{"formula": "ordered PtSe1.75Te0.25", "sg": "P3m1, no. 156", "case": "Cl on the Se site (Cl_Se) (site 1 of 7), 1-in-21 replacement", "xc": "HSE06+D3(BJ)", "density of states within about 0.4 eV of the Fermi level [states/eV per atom]": 0.215}
{"formula": "Ru3Ti5 (110) surface", "sg": "P4/mmm, no. 123", "case": "thickness t = 10.8 Å", "xc": "DFT-r2SCAN", "mean distance to the nearest neighbour [Å]": 2.569, "distance between the film's outermost nuclei [Å]": 8.648, "shortest distance between two atoms [Å]": 2.517}
{"formula": "wurtsalt N2ZnZr (11-20) surface", "case": "thickness t = 8.2 Å", "xc": "HISS", "ionization energy [eV]": 5.16}
{"formula": "antiperovskite GeOSr3 (001) surface", "sg": "Pnma, no. 62", "case": "thickness t = 14.1 Å", "xc": "DFT-r2SCAN", "ionization energy [eV]": 1.81}
{"formula": "K2PbSe4Sn2 (010) surface", "sg": "C2/m, no. 12", "case": "thickness t = 8.3 Å", "xc": "HISS+SOC", "electron affinity [eV]": 2.41}
{"formula": "Na2O4PTl (100) surface", "sg": "I-42m, no. 121", "case": "thickness t = 14.1 Å", "xc": "HISS+SOC", "ionization energy [eV]": 6.84}
{"formula": "Cu4PdPt5", "sg": "P2/m, no. 10", "xc": "PET-OMat-S (machine-learned potential)", "transverse speed of sound in a polycrystal [km/s]": 2.059, "elastic Debye temperature [K]": 284.2}
{"formula": "BeCN2", "sg": "I-4m2", "xc": "PET-MAD-S 1.6 (machine-learned potential)", "volume [Å³/atom]": 9.5}
{"formula": "InNi5V", "sg": "P4/mmm, no. 123", "xc": "DFT-r2SCAN", "lattice constant a [Å]": 3.516, "lattice constant c [Å]": 7.331}
{"formula": "barium titanium oxide (BaTiO3)", "sg": "P2_1/m, no. 11", "case": "(001)-oriented surface, thickness t = 12.6 Å", "xc": "r²SCAN+rVV10+SOC", "ionization energy [eV]": 5.43}
{"formula": "Ga3In2PSb4", "sg": "Cm, no. 8", "case": "neutral vacancy on the Sb sublattice (V_Sb) (next to 3 Ga and 1 In), supercell size: 30 atoms, reference: pure elements", "xc": "DFT-PBEsol", "remark": "doubtful", "defect formation energy [eV]": 1.96}
{"formula": "AlAs3In4P2 (010) surface", "sg": "Cm, no. 8", "case": "thickness t = 4.2 Å", "xc": "HISS", "calculated band gap [eV]": 2.60}
{"formula": "ordered W0.2Mo0.8Ge2", "sg": "Fmmm, no. 69", "case": "Si on the Ge site (Si_Ge) (next to 5 Ge, 2 Mo and 3 W), 1-in-30 replacement", "xc": "r²SCAN+SOC", "remark": "doubtful: it includes the strain energy of another functional's geometry", "substitution energy [eV]": -0.48}
{"formula": "CdO6PtRh2", "sg": "Cmmm, no. 65", "case": "N on the O site (N_O) (2-fold site), 1-in-24 replacement", "xc": "DFT-r2SCAN", "substitution energy [eV]": 2.96}
{"formula": "PtRh7", "sg": "Fm-3m, no. 225", "case": "Co on the Pt site (Co_Pt), 1-in-4 replacement", "xc": "DFT-HSE06", "substitution energy [eV]": -0.36}
{"formula": "hafnium disulphide (HfS2)", "sg": "R-3m, no. 166", "case": "two-dimensional (2D) nanosheet, 4-layer stack", "xc": "MGGAC", "electron affinity [eV]": 5.30}
{"formula": "AcSe2Tl (11-20) surface", "sg": "R-3m, no. 166", "case": "thickness t = 9.0 Å", "xc": "DFT-PBEsol", "electron affinity [eV]": 2.46}
{"formula": "Y2Ru3Co", "sg": "R-3m", "xc": "WC", "density of states within about 0.4 eV of the Fermi level [states/eV per atom]": 1.169, "spin polarisation near the Fermi level [%]": -21.95, "largest spin moment on one atom [μB]": 0.911}
{"formula": "S2SmTl", "sg": "R-3m, no. 166", "xc": "DFT-HSE06", "net moment [μB/atom]": 1.27}
{"formula": "UPt2Sn", "sg": "P63/mmc", "xc": "rMS-RPBEl", "density of states within about 0.4 eV of the Fermi level [states/eV per atom]": 1.569, "spin polarisation near the Fermi level [%]": 41.28, "largest spin moment on one atom [μB]": 1.269}
{"formula": "As3Ga3Y10", "sg": "P-62m, no. 189", "case": "Hf on the Y site (Hf_Y) (8-fold site), doped with 10% hafnium", "xc": "DFT-r2SCAN", "lattice constant a [Å]": 8.445, "lattice constant c [Å]": 6.319, "mean distance from the doped site to its 8 nearest neighbours [Å]": 3.014, "change in volume per atom [%]": -3.099}
{"formula": "MoSe4Ta", "sg": "Cm, no. 8", "case": "two-dimensional (2D) nanosheet, thickness 1 layer", "xc": "HSE12s+SOC", "remark": "doubtful: this k-mesh is coarse for a metal", "ionization energy [eV]": 5.68}
{"formula": "cubic dititanium carbide", "case": "neutral vacancy on the Ti sublattice (V_Ti), 24 atoms/cell", "xc": "DFT-r2SCAN", "mean outward shift of the defect site's first shell of neighbours [Å]": 0.075, "largest shift of a host atom [Å]": 0.080}
{"formula": "AuPdPtZn", "sg": "I4/mmm, no. 139", "xc": "DFT-r2SCAN", "energy of formation [eV/atom]": -0.36}
{"formula": "4Hb-tantalum(IV) sulfide", "case": "Sb on the S site (Sb_S) (site 1 of 2), 1-in-24 replacement", "xc": "DFT (LDA)", "remark": "doubtful: it includes the strain energy of another functional's geometry", "substitution energy [eV]": 2.36}
{"formula": "In3Mg4", "sg": "P6_3/m, no. 176", "xc": "rev-vdW-DF2", "density of states within about 0.4 eV of the Fermi level [states/eV per atom]": 0.407}
{"formula": "ClF3HNa5", "sg": "Cm, no. 8", "xc": "DFT-r2SCAN", "density [g/cm³]": 2.389, "mean distance to the nearest neighbour [Å]": 2.309, "lattice constant a [Å]": 11.13, "lattice constant b [Å]": 3.406, "lattice constant c [Å]": 8.632, "β of the conventional cell [°]": 117.7}
{"formula": "Al3BN2P2", "sg": "P3m1", "case": "(11-20) surface, 8.2 Å film", "xc": "DFT-PBEsol", "calculated smallest direct gap [eV]": 1.099}
{"formula": "CuRh2Zr", "sg": "P4/mmm, no. 123", "case": "neutral vacancy on the Zr sublattice (V_Zr), supercell size: 32 atoms, reference: pure elements", "xc": "r²SCAN+SOC", "remark": "doubtful: it includes the strain energy of another functional's geometry", "defect formation energy [eV]": 5.26}
{"formula": "MoS8Ta2W", "sg": "P-6m2, no. 187", "xc": "rev-vdW-DF2", "density of states within about 0.4 eV of the Fermi level [states/eV per atom]": 0.346}
{"formula": "BiIn10Sn4", "sg": "I4/m, no. 87", "case": "neutral vacancy on the Sn sublattice (V_Sn), 30 atoms/cell", "xc": "HSEsol", "remark": "doubtful", "density of states within about 0.4 eV of the Fermi level [states/eV per atom]": 0.334}
{"formula": "Ir3Ru", "sg": "P-6m2, no. 187", "case": "Pd on the Ir site (Pd_Ir) (next to 12 Ir), 1-in-27 replacement", "xc": "DFT-PBEsol", "density of states within about 0.4 eV of the Fermi level [states/eV per atom]": 1.018}